Computed values

InAlPI (space group P4mm)
functional: rev-vdW-DF2
density: 4.586 g cm⁻³
average nearest-neighbor distance ⟨d_NN⟩: 2.795 angstrom
cell parameter a: 3.602 angstrom
unit-cell parameter c: 8.361 angstrom
Al-site bond length averaged over the 5 nearest neighbours: 2.617 angstrom

K2ClBr (space group R-3m), (0001) plane strained biaxially by +0.5%
functional: PBEsol
volume: 32.9 Å³ per atom